compound & symmetry & functional & abs(S) at ne = 10¹⁸ cm⁻³ (same model) [μV K⁻¹] & m*_DOS (electrons, HSE06 bands) [m₀] \\
\hline
YAlN2 & Pmc21, orthorhombic & PBEsol, with HSE06's band energies & 320 & 0.34 \\